| Compound | Symmetry | Case | Method | Remark | Result |
|---|---|---|---|---|---|
| cubic Hf₃Pd | Pm3̄n | - | PBEsol | - | volume 19 Å³/atom |
| tetragonal Co₄Si | I4/m | spin polarization neglected | PBEsol+SOC | - | density of states within about 0.4 eV of the Fermi level 1.560 states/eV per atom |
| trigonal Be₄CdS₅ | P3m1 | - | SevenNet-0 (machine-learned potential) | - | bulk modulus 76 GPa |
| trigonal InYAl₂N₄ | P3m1 | (0001) plane strained biaxially by -3% | PET-OMat-S (machine-learned potential) | - | energy relative to the unstrained cell 20.20 meV/atom; mean in-plane stress, positive in tension -8.305 GPa |
| tetragonal TaNb₂Mo₃ | I4/mmm | I4/mmm configuration, 67% heteroatomic pairs | HSE06 | doubtful: it includes the strain energy of another functional's geometry | formation energy -0.2 eV/atom |
| tetragonal WCo₃Al₂ | P4/mmm | - | HSE06 | - | calculated band gap 0.0 eV |
| HfTaNbWSi2 | Amm2 | - | r2SCAN | - | formation energy -0.5 eV/atom |
| monoclinic Cs₂CaMn₂Te₄ | C2/m | - | r2SCAN | not the ground state | volume 38 Å³/atom |
| monoclinic CuSnO₂ | C2/m | - | r²SCAN+D3(BJ) | - | magnetic moment 0.0 μB/atom |
| monoclinic ZnWO₄ | P2/c | pressure: 5 GPa | PBEsol | - | electron effective mass 1.39 m_e |
| Au2N2C2SO | Pm | - | rev-vdW-DF2 | without LO-TO splitting | highest zone-center phonon 2224 cm-1 |
| cubic CsNiF₃ | Pm3̄m | - | PBEsol | not the ground state; doubtful | hole mass (harmonic mean over directions) 3.980 m_e |